Simulation summary

At the r²SCAN+rVV10 level, one Ar atom in densified amorphous SiO2 (at one cell's lowest site, centred 2.76 Å from the nearest atom of the undisturbed glass, closest contact Ar to O 2.88 Å, at rest) (remark: the glass is a bond-switching model) shows a harmonic wavenumber of the guest with the glass held still (highest mode) of 140 cm-1, a harmonic wavenumber of the guest with the glass held still (2nd highest mode) of 120 cm-1 and a harmonic wavenumber of the guest with the glass held still (3rd highest mode) of 100 cm-1.